First-principles data

Calculations on Hg(NH2)Cl (Pmma) with the Bethe-Salpeter equation (on r²SCAN's bands) yield a binding energy of the lowest singlet exciton by the Bethe-Salpeter equation of 0.491 eV and a separation of the lowest singlet from the first that isn't dark of 389 meV.
Calculations on Ac2NbO4N (No. 62) with the Bethe-Salpeter equation (on r²SCAN's bands) yield a binding energy of the lowest singlet exciton by the Bethe-Salpeter equation of 0.892 eV, a height of the first bright exciton above the lowest singlet of 5 meV, a separation of the lowest singlet from the first that isn't dark of 5 meV, a total oscillator strength of the first bright exciton of 2.36 per nm³, a best-polarised oscillator strength of the first bright exciton of 7.1 per nm³ and a height of the lowest singlet exciton above the lowest triplet of 107.5 meV.
Calculations on PtGa6Si2O9 (No. 225) (gap: G0W0) with the Bethe-Salpeter equation (on r²SCAN's bands) yield a binding energy of the lowest singlet exciton by the Bethe-Salpeter equation of 0.169 eV, a height of the first bright exciton above the lowest singlet of 20 meV, a separation of the lowest singlet from the first that isn't dark of 20 meV, a total oscillator strength of the first bright exciton of 0.52 per nm³, a best-polarised oscillator strength of the first bright exciton of 0.5 per nm³ and a height of the lowest singlet exciton above the lowest triplet of 43.6 meV.
Calculations on zavaritskite (bismuth oxide fluoride) with the Bethe-Salpeter equation (on r²SCAN's bands) yield a binding energy of the lowest singlet exciton by the Bethe-Salpeter equation of 0.285 eV, a height of the first bright exciton above the lowest singlet of 241 meV and a height of the lowest singlet exciton above the lowest triplet of 52.3 meV.